DFT results

formula, system, functional, remark, result
gas-phase dissociative ionization e⁻ + InH2(SiMe3) → InH(SiMe3) + H⁺ + 2 e⁻, -, B2GP-PLYP-D3(BJ)//ωB97X-D3(BJ), not checked against measurements, thermochemical reaction threshold ΔE(0 K) 16.43 eV
V_Ga decorated with H near the a-Al2O3/a-InGa3Zn2O8 interface, 2.2 Å into the a-InGa3Zn2O8 from interface 1, DFT-r2SCAN, one site in one model; not checked against measurements, "Eb (positive if bound) vs. interstitial H 5.5 Å into amorphous InGa3Zn2O8, EF at the valence band maximum of amorphous InGa3Zn2O8 0.20 eV"